At the PET-OMat-S (machine-learned potential) level, V3Ru2Ir [C2/m, #12] shows a lowest zone-centre optic mode frequency (negative when imaginary) of -29.00 1/cm. According to HSE, MnTlAl2 [I4/mmm, #139] (remark: not the ground state) has a lowest zone-centre optic mode frequency (negative when imaginary) of 64.85 1/cm. At the r²SCAN level, Ca2AuCuP2 [P-6m2, #187] (+1% biaxial strain in the (10-10) plane, other dimensions held) shows a lowest zone-centre optic mode frequency (negative when imaginary) of 73.00 1/cm. At the r²SCAN level, ZnAl2Se4 (zinc aluminum selenide) [I-42m, #121] (-2% biaxial strain in the (110) plane) shows a lowest zone-centre optic mode frequency (negative when imaginary) of 91.58 1/cm. At the r²SCAN level, antifluorite dirubidium selenide shows a lowest zone-centre optic mode frequency (negative when imaginary) of 76.53 1/cm, a κl,avg (300 K) of 2.109 W/mK and a lattice thermal conductivity (κxx + κyy + κzz)/3 at 300 K with one isotope per element of 2.122 W/mK. At the GGA-PBEsol level, Sc4AlC2Sb [P-6m2] shows a lowest zone-centre optic mode frequency (negative when imaginary) of 71.50 1/cm. According to GGA-PBEsol, InHI [Immm, #71] (remark: doubtful) has a lowest zone-centre optic mode frequency (negative when imaginary) of 25.59 1/cm. According to r²SCAN+D3(BJ)-ATM, NaSrAt3 [P6_3/mmc, #194] (at 3 GPa) has a lowest zone-centre optic mode frequency (negative when imaginary) of -71.41 1/cm, an ε∞ (isotropic average) of 4.048, a mean long-wavelength refractive index of 2.012 and a Δn (ne − no) of -0.088.